When Zn₄O₃S (I-42m) is calculated with r2SCAN, the elastic constant C11 is 158 GPa, the elastic constant C12 is 113 GPa, the elastic constant C13 is 112 GPa, the elastic constant C33 is 147 GPa, the elastic constant C44 is 61.0 GPa and the elastic constant C66 is 61.0 GPa. When SnHf₄C₂S (P-6m2) is calculated with r2SCAN, the cell volume per atom is 16.1 Å3/atom. We ran r2SCAN+rVV10 on AcNaFr₂Br₆ (Fm-3m) and found that its zz component of the Fr electric-field-gradient tensor in its principal axis system is 0.00 ×10²¹ V/m², its zz component of the Na electric-field-gradient tensor in its principal axis system is 0.00 ×10²¹ V/m², its zz component of the Ac electric-field-gradient tensor in its principal axis system is 0.00 ×10²¹ V/m², its zz component of the Br electric-field-gradient tensor in its principal axis system is 3.23 ×10²¹ V/m², its EFG asymmetry parameter η at the Br site is 0.00 and its absolute value of the nuclear quadrupole coupling constant of bromine is 24.1 MHz. When In₂AuAg₂Pd₂ (C2/m) is calculated with r2SCAN, the zz component of the Pd electric-field-gradient tensor in its principal axis system is -3.26 ×10²¹ V/m², the EFG asymmetry parameter η at the Pd site is 0.32, the absolute value of the nuclear quadrupole coupling constant of palladium is 52.0 MHz, the highest NQR transition frequency for Pd is 15.3 MHz, the zz component of the Ag electric-field-gradient tensor in its principal axis system is 2.99 ×10²¹ V/m² and the EFG asymmetry parameter η at the Ag site is 0.37. We ran r2SCAN on Ni₂SrB₂ (Cmcm) and found that its absolute value of the nuclear quadrupole coupling constant of nickel is 14.9 MHz, its highest NQR transition frequency for Ni is 7.97 MHz, its zz component of the B electric-field-gradient tensor in its principal axis system is 1.83 ×10²¹ V/m², its EFG asymmetry parameter η at the B site is 0.15, its absolute value of the nuclear quadrupole coupling constant of boron is 1.80 MHz and its highest NQR transition frequency for B is 0.903 MHz. When ZnNiLa₂ (P2₁/m) is calculated with r2SCAN, the Ni–Zn nearest-neighbor distance is 2.63 Å and the La–Ni nearest-neighbor distance is 2.67 Å. When TiCrFeGa (F-43m) is calculated with r2SCAN, the shear modulus G is 99.6 GPa, the Young's modulus E is 243 GPa, the lateral contraction ratio ν is 0.22, the density is 7.10 g/cm³, the bulk modulus −V(∂P/∂V) is 143 GPa and the universal anisotropy index A^U is 0.38. When Sn₅BaTe₇ (Cmcm) is calculated with r2SCAN+rVV10, the occupied Te 5s band centre relative to EF is -11.12 eV, the n(Te 5p) per atom summed over filled states is 4.5 and the occupied Te 5p band centre relative to EF is -2.50 eV. We ran r2SCAN on YCeS₂F₂ (P4mm) and found that its R at λ = 450 nm is 21 %, its R at λ = 550 nm is 19 %, its R at λ = 633 nm is 18 % and its R at λ = 650 nm is 18 %. When Au₅Sb (P4/mmm) is calculated with r2SCAN, the imaginary part of the interband dielectric function at 0.5 eV is 61, the imaginary part of the interband dielectric function at 0.75 eV is 77, the imaginary part of the interband dielectric function at 1 eV is 66, the imaginary part of the interband dielectric function at 1.25 eV is 45, the imaginary part of the interband dielectric function at 1.5 eV is 29 and the imaginary part of the interband dielectric function at 2 eV is 22. We ran r2SCAN on TiHf₂Mg (P4/mmm) and found that its imaginary part of the interband dielectric function at 0.5 eV is 41, its imaginary part of the interband dielectric function at 0.75 eV is 34, its imaginary part of the interband dielectric function at 1 eV is 34, its imaginary part of the interband dielectric function at 1.25 eV is 33, its imaginary part of the interband dielectric function at 1.5 eV is 48 and its imaginary part of the interband dielectric function at 2 eV is 23. When Ga₄Ca₂Ba (Immm) is calculated with r2SCAN, the R at λ = 450 nm is 41 %, the R at λ = 550 nm is 44 %, the R at λ = 633 nm is 48 % and the R at λ = 650 nm is 48 %.